optB88-vdW predicts that NiCuSb₂ (space group No. 164) (+2% isotropic strain within the (11-20) plane) has a density of states within about 0.2 eV of the Fermi energy of 0.382 states/eV per atom and a Fermi velocity averaged over the Fermi surface of 7.287 10⁵ m/s.
DFT-HSE06 predicts that Au₂AgAl (space group No. 65) (at the lattice parameters of Au₂AgZn) has a density of states within about 0.2 eV of the Fermi energy of 0.285 states/eV per atom and a Fermi velocity averaged over the Fermi surface of 10.24 10⁵ m/s.
HISS predicts that Cu₃Te₂ (space group No. 155) (at the lattice parameters of Pd₃Te₂) has a density of states within about 0.2 eV of the Fermi energy of 0.591 states/eV per atom.
HISS predicts that Rh₂CuAl₃ (space group No. 65) has a density of states within about 0.2 eV of the Fermi energy of 0.309 states/eV per atom.
DFT-PBEsol gives WTaSi₂C₄ (space group No. 156) a density of states within about 0.2 eV of the Fermi energy of 0.325 states/eV per atom, a Hill-averaged shear modulus GH of 93.60 GPa, a Young's modulus E in the Hill approximation of 247.1 GPa, an elastic modulus C11 of 397.2 GPa, an elastic modulus C12 of 128.9 GPa and an elastic modulus C13 of 130.7 GPa.
r2SCAN+rVV10 predicts that PtTe (space group No. 166) has a density of states within about 0.2 eV of the Fermi energy of 0.441 states/eV per atom and a Fermi velocity averaged over the Fermi surface of 8.312 10⁵ m/s.
optB86b-vdW gives MgLaSn (space group No. 129) a density of states within about 0.2 eV of the Fermi energy of 0.910 states/eV per atom.
SG4 gives Ti₃Co₂Cu₃ (space group No. 189) a density of states within about 0.2 eV of the Fermi energy of 0.653 states/eV per atom.